Calculations on the Mg-Ga-Sn compound Mg$_{4}$GaSn$_{5}$ [P4/mmm] (+3% strain along the [110] axis, no transverse cell relaxation) with PET-OMAD-S (machine-learned potential) yield an elastic strain energy of 3.602 meV per atom and a uniaxial stress (+ tensile, − compressive) of 1.616 GPa.
Calculations on 8H-ZnS (+2.4% equibiaxial strain in (11$\bar{2}$0)) with MACE-MPA-0 (machine-learned potential) yield an elastic strain energy of 8.996 meV per atom and a mean in-plane normal stress in the tension-positive convention of 2.954 GPa.
With r²SCAN, we obtain for BaCu3O4 [Cmmm] (-2.25% uniaxial strain along [100]) (remark: doubtful: the cells may be in different spin or electronic states, so their differences needn't come from the stated change) an elastic strain energy of 8.002 meV per atom and a uniaxial stress (+ tensile, − compressive) of -5.394 GPa.
With PET-OMat-S (machine-learned potential), we obtain for GaY$_{3}$Se$_{4}$S$_{2}$ [P1] (+3.6% biaxial strain in (001), no Poisson relaxation) an elastic strain energy of 23.56 meV per atom and a mean in-plane normal stress in the tension-positive convention of 3.808 GPa.
With GGA-PBEsol, we obtain for B$_{7}$N$_{4}$P$_{3}$ [I$\bar{4}$m2] (+3% strain along the [100] axis, no transverse cell relaxation) an elastic strain energy of 11.76 meV per atom and a uniaxial stress (+ tensile, − compressive) of 15.31 GPa.
With MACE-MPA-0+D3(BJ) (machine-learned potential), we obtain for the Sr-Mn-In compound SrMnIn$_{3}$ [Pm$\bar{3}$m] (ε_[001] = +1%, uniaxial) an elastic strain energy of 0.968 meV per atom and a uniaxial stress (+ tensile, − compressive) of 1.159 GPa.
Calculations on SnSi$_{4}$Ge$_{4}$C [Cm] (+2.25% biaxial strain in (100), no Poisson relaxation) with r2SCANh+SOC yield an elastic strain energy of 12.94 meV per atom and a mean in-plane normal stress in the tension-positive convention of 4.431 GPa.
Calculations on the Nb-Mo-Co compound Nb$_{4}$Mo$_{2}$Co$_{7}$ [R3m] (+3.6% biaxial strain in (0001), no Poisson relaxation) with GGA-PBEsol (remark: doubtful) yield an elastic strain energy of 53.05 meV per atom.
With SG4, we obtain for CsCl-type InRh [Pm$\bar{3}$m] (-1.5% equibiaxial strain in (001)) (remark: doubtful) an elastic strain energy of -4.732 meV per atom.
Calculations on BiSe$_{2}$ (bismuth selenide) [C2/m] (+1.5% biaxial strain in (001), no Poisson relaxation) with GFN1-xTB (tight binding) yield an elastic strain energy of 6.107 meV per atom and a mean in-plane normal stress in the tension-positive convention of 2.629 GPa.
Calculations on VSCl [C2/m] (-2.4% uniaxial strain along [010], other dimensions held) with rev-vdW-DF2 yield an elastic strain energy of 4.749 meV per atom and a uniaxial stress (+ tensile, − compressive) of -3.090 GPa.
Calculations on ThFe$_{2}$Si$_{2}$ (thorium iron silicide) [I4/mmm] (-3.6% strain along the [100] axis, no transverse cell relaxation) with PET-OMat-S (machine-learned potential) yield an elastic strain energy of 18.07 meV per atom and a uniaxial stress (+ tensile, − compressive) of -10.38 GPa.
Calculations on a two-dimensional crystal of SnMoS$_{4}$ (tin molybdenum sulfide) (both in-plane lattice constants changed by +3.2%) with r²SCAN yield an elastic strain energy of 16.69 meV per atom and a mean in-plane stress (σ$_{xx}$ + σ$_{yy}$)/2 (negative in compression) of 2.248 N/m.
With PET-OMat-S (machine-learned potential), we obtain for rock-salt TlCl (-1% equibiaxial strain in (110)) an elastic strain energy of 0.588 meV per atom and a mean in-plane normal stress in the tension-positive convention of -0.282 GPa.
Calculations on orthorhombic Re$_{2}$U (+2% equibiaxial strain in (001)) with MACE-MPA-0 (machine-learned potential) yield an elastic strain energy of 13.85 meV per atom and a mean in-plane normal stress in the tension-positive convention of 5.971 GPa.
With PET-OMat-S+D3(BJ) (machine-learned potential), we obtain for Ag$_{2}$SiSeTe$_{2}$ [Cmc2$_{1}$] (+1.6% equibiaxial strain in (100)) an elastic strain energy of 1.862 meV per atom and a mean in-plane normal stress in the tension-positive convention of 0.678 GPa.
With PET-MAD-S 1.6 (machine-learned potential), we obtain for WTiCSi [R3m] (+2.4% biaxial strain in (0001), no Poisson relaxation) an elastic strain energy of 19.17 meV per atom and a mean in-plane normal stress in the tension-positive convention of 9.479 GPa.
With PET-OMat-S (machine-learned potential), we obtain for ordered CoGa$_{0.8}$Al$_{0.2}$ [P4/mmm] (ε_[110] = +1.5%, uniaxial) an elastic strain energy of 1.533 meV per atom and a uniaxial stress (+ tensile, − compressive) of 2.831 GPa.
With r2SCAN+rVV10+SOC, we obtain for AlInAuCuTe$_{4}$ [I$\bar{4}$] (-1.6% equibiaxial strain in (110)) an elastic strain energy of 4.476 meV per atom and a mean in-plane normal stress in the tension-positive convention of -1.521 GPa.
Calculations on ordered In$_{0.25}$Al$_{0.75}$P [Amm2] (-1% equibiaxial strain in (100)) with GGA-PBEsol yield an elastic strain energy of 2.199 meV per atom and a mean in-plane normal stress in the tension-positive convention of -1.615 GPa.
With MACE-MPA-0 (machine-learned potential), we obtain for CaLaZn [I4mm] (-1.6% uniaxial strain along [100]) an elastic strain energy of 1.106 meV per atom and a uniaxial stress (+ tensile, − compressive) of -0.716 GPa.
Calculations on CoNiSi$_{2}$ (cobalt nickel silicide) [Pmc2$_{1}$] (+1% equibiaxial strain in (001)) with GFN1-xTB (tight binding) yield an elastic strain energy of 1.366 meV per atom and a mean in-plane normal stress in the tension-positive convention of 1.491 GPa.
Calculations on monoclinic ZrO$_{2}$ [P2$_{1}$/c] (ε_[001] = -1.5%, uniaxial) with GGA-PBEsol yield an elastic strain energy of 1.459 meV per atom and a uniaxial stress (+ tensile, − compressive) of -2.355 GPa.
With GFN1-xTB (tight binding), we obtain for MoCo$_{3}$Si$_{4}$ (molybdenum cobalt silicide) [R3] (-0.5% equibiaxial strain in (0001)) an elastic strain energy of 0.387 meV per atom and a mean in-plane normal stress in the tension-positive convention of -0.848 GPa.